First-principles data

Task: estimate the DFT-PBEsol result for the band of the C-C stretch of CH bonded to two C and Ru (mixed with the bend of CH bonded to two C and Ru; the 3rd highest in wavenumber of 3 such; 2 modes per cell) at the reacting site after the step Si-H* + Ru(EtCp)(dmpd) → Si-Ru(EtCp)* + Hdmpd (dmpd = 2,4-dimethylpentadienyl) on Si(100)-(2×1)-H phase with all dimers doubly occupied as H–Si–Si–H (A<sub>cell</sub> = 1.2 nm²) (remark: not checked against measurements; the product may have lower forms).
Answer: infrared intensity (per cell, field normal to the surface) 0.1 km/mol